Simulation summary

formula, system, theory, remark, result
clean W(110), "ordered monolayer of the carboxylic acid C9H18O2 (R-COOH → RCOO* + ½ H2, R = octyl), 4.72 molecules per nm², 1 per cell", rev-vdW-DF2, this kind of calculation missed its lab check, "molecular layer thickness, taken as the vertical distance from the uncoated surface's top atom to the layer's top atom, H not counted 11.3 Å"
an extra In atom in amorphous Al2O3, "charge +1, mean over cells' lowest sites", r²SCAN, a learned potential made the glass, net atomic charge of In from Bader analysis 0.81 e; total magnetic moment 0 Bohr magnetons